formula & symmetry & system & functional & result \\
\hline
Al$_2$C$_4$Nb$_3$Ti$_3$ & P3m1, #156 & N on the C site (NC) (site 2 of 4), x_N = 25% & GGA-PBEsol & unit-cell edge length a 3.040 Å; c-axis lattice parameter 18.83 Å; avg. dopant–NN distance (6 neighbors) 2.168 Å; volume change per atom -1.404 % \\
BiSbSe$_2$Te & - & S on the Se site (SSe) (next to 1 Bi and 2 Sb) in a sheet, substituted fraction x = 1/8 & LDA & unit-cell edge length a 4.091 Å; lattice parameter b 7.104 Å; vertical distance between the top and bottom atoms 7.218 Å; avg. dopant–NN distance (3 neighbors) 2.690 Å; relative change in area per atom -0.531 % \\